Q: What does B3LYP-D4/C-PCM with no outer waters give for the aqueous [Mg(C₆H₆O₇)(H₂O)₃] complex (octahedral, singlet, ligand bound by 1 alcohol OH and 2 carboxyl O, protonated at carboxyl O and coordinated alcohol O; ligand, in any protonation state: citrate)?
A: The shortest Mg–O bond distance to the ligand's carboxyl O is 2.010 Å, the maximum bond length d(Mg–O) to the ligand's carboxyl oxygen is 2.069 Å, the Mg–OH (ligand alcohol) bond distance is 2.145 Å, the d_min(Mg–OH2) is 2.074 Å and the longest Mg–OH2 bond length is 2.081 Å.

Q: What does r²SCAN+rVV10 give for the reaction H2 → H* + H* (dissociative adsorption) on bare β-Ga₂O₃(010) surface (1.37 nm² cell) (remark: this method missed its lab check on barriers; a product with both H on O may be much lower)?
A: The backward reaction barrier is 0.85 eV.

Q: What does hybrid DFT (HSE06) give for Zn at the Sn position (Zn_Sn) in rutile SnO₂ [P4₂/mnm] (net spin 3 μB at charge +1 and 2 μB at charge 0) (remark: the same atoms are lower as another defect; the carrier changes its orbital on the way; from an extrapolated curve; such barriers missed their lab check, and real ones can be far lower)?
A: The classical activation energy for electron capture at charge +1, from the CC diagram is 0.45 eV and the classical barrier for hole capture at charge state 0 (configuration-coordinate diagram) is 0.07 eV.

Task: estimate the DFT (r2SCAN) result for a near-interface Si dangling bond with three C back-bonds at nitrided SiO₂ on polar-face 4H-SiC (0.7 Å into the 4H-SiC from interface 1, the Si face, (0001), of 4H-SiC against nitrided SiO2, total charge 0, reaction: Si• + H2S → Si-SH + H) (remark: one path at one site in one model; the bonds that change differ from those named; a doubtful saddle; no saddle lies above both ends; not checked against measurements).
Answer: ETS − E(DB⁰) − E(H₂S, gas) 0.82 eV

Task: estimate the r²SCAN+rVV10 result for the reaction Zr-O + HBr → Zr-Br + H-O of one molecule with one Zr-O bond in amorphous Zr2Al2O7 (at one 2.11 Å bond picked as typical, with the attacked Zr bonded to 7 O, and the leaving O to 1 Al and 2 Zr at angles of 107° and 115° to the bond, before the molecule comes) (remark: a learned potential made the glass).
Answer: Bader charge on Zr at the site of attack 2.68 e and Bader charge q(O) of the leaving atom -1.46 e

Q: What does DFT (r2SCAN) give for vanadium (V, which isn't a vacancy) on Si's site in 4H-SiC [P63mc] (in its lowest form at each charge) (remark: not checked against measurements)?
A: The relaxation volume in charge state +1 with the Fermi level at the valence band maximum is 2.2 Å3, the V_rel (q = +1, EF = CBM) is 2.6 Å3, the biaxial strain coefficient of the formation energy ((001) plane, tensile strain positive) in charge state +1, Fermi energy at the valence-band maximum is -100 meV/% and the linear coefficient of E_f(ε) for uniaxial stress in the [100] direction, ε > 0 in tension, charge state +1, εF at the VBM is -40 meV/%.

Task: estimate the HSE06 on r²SCAN+rVV10 geometries result for wurtzite-type GaN with calcium substituted on 4.17% and tin on 4.17% of the cation sites (stress-free, one quasi-random Ga44Ca2Sn2N48 cell, uniform polarization reversal through the layered hexagonal structure) (remark: not checked against measurements).
Answer: ferroelectric switching energy barrier 445.1 meV per formula unit

Task: estimate the harmonic transition-state theory on optB88-vdW//rev-vdW-DF2 result for SiH₂Cl₂* → SiH₂Cl* + Cl* on the Si-terminated tetragonal WSi₂(112) surface with 4.8 CH₃/nm² preadsorbed (1.24 nm² cell) (remark: the same calculation in rev-vdW-DF2 missed its lab check on clean surfaces' barriers; the surface itself rearranges; the layer rearranges into a higher form than its reference, and a lower one may exist; the barrier may be too high, as the path starts above the reactants' lowest state).
Answer: lg(k_rev/s⁻¹) at 300 °C, site-normalised, unit coverages 3.1

Task: estimate the transition-state theory on ωB97M-V//r²SCAN+rVV10 result for the reaction NH3(g) → NH2* + H* (dissociative adsorption) at two top atoms that face each other across a trough (bare Si and bare Si) on otherwise H-covered Si(110) (1.25 nm² cell) (remark: r2SCAN+rVV10 missed its lab check on barriers).
Answer: log10[k(400 °C)/s⁻¹], starting from the adsorbed state 11.2, log10[k(600 °C)/s⁻¹], starting from the adsorbed state 11.7, log10[k(800 °C)/s⁻¹], starting from the adsorbed state 11.9 and log10[k(1000 °C)/s⁻¹], starting from the adsorbed state 12.1

Task: estimate the PBEsol at r²SCAN's lattice result for Mg at the Ga position neighboring Li at the Ga position (Mg_Ga–Li_Ga) in wurtzite GaN [P6₃mc] (charge -1, C1 but nearly Cs symmetry).
Answer: average Li–N bond length over 2 bonds to the defect Li 2.002 Å

Q: What does PBEsol ΔSCF on r²SCAN+rVV10 geometries give for a surface Co atom (bonded to 9 Co, and to Cl of the adsorbate; 0.1 Å above the adsorbate-free surface's top heavy atom; one of 6 alike) beside reacted AlMeCl2 (split into CH3Al (on Co) and 2 × Cl (on Co)) on bare Co(0001) (coverage 1.19 per nm²) (remark: its lab check passed, but had no case like this; its calibration, in a metal, may not carry over; other products may be lower; about the mean of a spin-split line)?
A: The Co 2p3/2 binding energy (referenced to the Fermi level, calibrated to one measured line) is 778.13 eV.

Q: What does RPBE give for Si in the Σ5 (001) twist grain boundary of BCC W (one solute atom per 1.00 nm²) (remark: only its sign in r2SCAN was checked against measurements)?
A: The free-surface minus interface segregation energy per solute atom (Rice-Wang, negative = embrittling), with the most stable site on either fracture surface is -1.25 eV.